Computed values

| Formula | Symmetry | System | Theory | Result |
|---|---|---|---|---|
| Lu3InN | Pm-3m | on the lattice of Sc3InN | PBEsol | λ 0.199; mean free path of electrons at room temperature 12.64 nm |
| SnMgAsP | I2$_1$2$_1$2$_1$ | - | WC | hole effective mass (harmonic mean over directions) 0.190 m₀ |
| Mn3FeB4 | Pm | - | PET-OMat-S (machine-learned potential) | E$_{form}$ -0.5 eV atom⁻¹ |
| Lu$_2$Ba$_2$O$_5$ | P4/mmm | - | SCAN+rVV10 | E$_{form}$ -3.4 eV atom⁻¹ |